Calculated properties

Q: What does r2SCAN meta-GGA give for Cu₄CdS₄Se (space group R3m, no. 160)?
A: The formation energy is -0.31 eV atom⁻¹.